formula  space group  case  theory  remark  result
In2O3 (Ia-3) with Se on 4.17% of the O sites (1.9×10²¹ cm⁻³)  -  periodic array of neutral dopants, at the undoped r2SCAN lattice, no spin-orbit coupling  LAK on r2SCAN geometries  not checked against measurements  band velocity relative to the undoped band's (corrected for the array's band folding, conduction band, at the level that one electron per dopant would reach) 0.99; spectral weight kept by the unfolded band (conduction band, at the level that one electron per dopant would reach) 92 %; share of the band on Se (conduction band, at the level that one electron per dopant would reach) 3.0 %; share of the band on the replaced atom before doping (conduction band, at the level that one electron per dopant would reach) 1.9 %
titanium silicon carbide (Ti3SiC2)  P6_3/mmc  Rh(Si) center  PBEsol on r2SCAN geometries  not checked against measurements  solution energy (against bulk Rh and bulk Si) 0.79 eV
cobalt disilicide (CoSi2)  Fm-3m  vacancy-assisted Rh migration, Co-substitutional, in a pair with V_Co, rich limits at Δμ_i = 0 or zero vacancy formation energy, whichever is reached first, without other compounds  optB86b-vdW on r2SCAN geometries  the same calculation in r2SCAN missed its lab check; an upper bound; diffusion in real samples may be far faster  activation energy of diffusion with equilibrium vacancies (Co-rich) 4.39 eV; activation energy of diffusion with equilibrium vacancies (Si-rich) 3.04 eV
bare (110)-oriented W  -  band of the symmetric W-C stretch of C bonded to Mo, O and three W (mixed with the skeletal bend at C bonded to Mo, O and three W; the lower in wavenumber of 2 such; one mode per cell) at the reacting site after the step Mo(CO)6 → Mo(CO)5* + CO*, in-plane cell area of 1.1 nm²  r2SCAN+rVV10  not checked against measurements; the product may have lower forms  infrared intensity (per cell, field normal to the surface) 8.9 km/mol